## BaCuF₆ (R3̄m)
r²SCAN results
Fermi-level DOS projected onto Ba 5d orbitals (per eV per Ba atom): 0.032
Fermi-level DOS projected onto Cu 3d orbitals (per eV per Cu atom): 1.35
Fermi-level DOS projected onto F 2p orbitals (per eV per F atom): 0.50

## C18H11BrCl2N2O (P-1)
r2SCAN+rVV10 results
electron effective mass mn* (density of states): 4.2 m₀
conduction band effective density of states Nc at 300 K: 2.2e+20 cm^-3
ΔE to next CB: 0.03 eV
hole effective mass mh*: 15 m₀
hole DOS effective mass: 7.1 m₀
effective density of states at the valence band edge at 300 K: 4.8e+20 cm^-3

## Ir₃PdY₄ (P4/mmm)
r²SCAN results
intraband plasma frequency: 4.84 eV
rms electron group velocity at EF: 6.42 ×10⁵ m/s
ρ0 × λ: 15.2 ×10⁻¹⁶ Ω m²
lowest free-carrier plasma energy: 4.62 eV
highest plasma frequency ωp in any direction: 5.26 eV
ρλ along the most favorable axis: 12.4 ×10⁻¹⁶ Ω m²

## AlCsS₄Th (P2₁/m)
r2SCAN + SOC results
valence-band spin splitting: 0.00 meV
valence-band spin-splitting coefficient α: 0.00 eV Å
SOC-induced conduction-band spin splitting: 0.00 meV
spin-splitting parameter α of the conduction band: 0.00 eV Å